Within transition-state theory on rev-vdW-DF2//r2SCAN+rVV10, phenylphosphonic acid adsorbed on a-SiO2 with a surface OH coverage of 4.1 per nm² (1.45 nm² cell, gas at 10 Pa) (remark: not checked against measurements; one patch of a glass that a learned potential made; the slab has a lower form) is found to have a log10(equilibrium coverage) of the molecularly adsorbed species at 250 °C, as a fraction of sites and with reactions neglected of -1.3.
Ge-for-S substitution in a freestanding 1T-phase SnS2 monolayer was studied in dielectric-dependent range-separated hybrid r2SCAN (remark: such values missed their lab check), where its trap level E_t − E_v (−1/−2) equals 3.22 eV, its trap depth E_c − E_t (−1/−2) equals 0.36 eV and its absolute (-1/-2) transition level (vacuum level = 0) equals -4.80 eV.